Computed values

DFT (PBE) gives Ge3Si3N8 in R-3m (on the lattice of Hf3Si3N8) a mean NN distance of 1.960 Å and a mean distance d$_{avg}$ of the 6 nearest atoms from the Ge site of 2.095 Å.

DFT (PBE) predicts that tetragonal Cs$_2$F$_4$I$_2$Zr in P4/mmm (at the lattice parameters of Cs$_2$ZrF$_4$Br$_2$) has a mean NN distance of 2.641 Å and a mean distance d$_{avg}$ of the 8 nearest atoms from the I site of 3.467 Å.

DFT (PBE) gives TaWC in C2/m (-3.6% biaxial strain in the (001) plane, other dimensions held) a mean NN distance of 2.096 Å, a minimum distance from W to its nearest neighbors of 2.082 Å and a maximum distance from W to its first-shell neighbors of 2.129 Å.

DFT (PBEsol) gives tetragonal Fe$_3$Ni$_2$ in P4/mmm ((001) plane strained biaxially by +2%, remaining dimensions unchanged) a mean NN distance of 2.491 Å, a minimum distance from Fe to its nearest neighbors of 2.491 Å and a maximum distance from Fe to its first-shell neighbors of 2.609 Å.